First-principles data

HSE06 (partly with r²SCAN force constants) + T-matrix and Boltzmann transport predicts that Fe_i in zinc-blende ZnSe (defect charge +1, spin moment 3 μ_B, phonon-electron scattering not included) (remark: the same calculation in r2SCAN missed its lab check on dopants that give free carriers; the defect's scattering is probably a little low; leaves out scattering by the defect's spin or reorientation) has a defect concentration giving Δκ_L/κ_L,0 = −10% at room temperature of 3.5e+19 per cm³ and a defect concentration giving Δκ_L/κ_L,0 = −50% at room temperature of 5.6e+20 per cm³.

r²SCAN on r²SCAN+rVV10 geometries gives a surface O atom (bonded to 2 Hf, and to B of the adsorbate; 0.1 Å below the adsorbate-free surface's top heavy atom) beside intact adsorbed BCl3 on hydroxylated m-HfO2(001) slab with 7.6 bridge-bonded OH per nm² of surface (at a coverage of 0.95/nm²) a ground-state QTAIM charge of O of -1.49 e and a Bader charge of O with the core hole (hole charge included) of -0.89 e.

r²SCAN+rVV10 predicts that a free-standing (101) slab of tetragonal (P42/nmc) HfO2 with 6 cation layers (orientation indexed to a 3.6 × 3.6 × 5.2 Å cell, each surface covered with 2 H2O, 2 substitutional Y at Hf sites with 1 vacant O site in each 45 Å² lateral cell, dopants in the middle of the slab) (remark: not checked against measurements; the doped film is only metastable; sensitive to the arrangement of H; its sign can depend on which middle layer the dopants took) has a vacuum-level step of the doped film minus that of the undoped film (each as the originally higher-level face minus the other) of 0.89 eV.

binary-encounter-Bethe (BEB) theory on Hartree-Fock orbitals with an ωB97M-V threshold gives gaseous SbMe2(NiPr2) (name: (diisopropylamido)dimethylantimony) (remark: this method missed its lab check) a maximum of the total ionization cross section σ_ion(E) for electron collisions of 28.8 Å².